Computed values

[HSE06 (on a learned potential's structures, which DFT didn't relax again where its forces were small, with any size correction from that potential's own relaxations, and in HSE06's lattice)] barium metatantalate [Pbam], ion: O, by: vacancy, directions: 3 (remark: here with no correction for the supercell's size): Em(V_O) for 3D percolation (HSE06) = 1.04 eV